Ti4Ta4CrMo intermetallic (P-1) by SOGGA11 => near-Fermi-level density of states (DOS, window half-width ≈ 0.2 eV) 1.352 states/eV per atom
ScRhAu2 intermetallic (I4/mmm) by LDA => near-Fermi-level density of states (DOS, window half-width ≈ 0.2 eV) 0.345 states/eV per atom, average band velocity magnitude at EF 3.787 10⁵ m/s